We ran r2SCAN on Sr4Ag3AuP2Sb2 (Imm2) and found that its mean Au–neighbor distance (3 nearest neighbors) is 2.643 Å.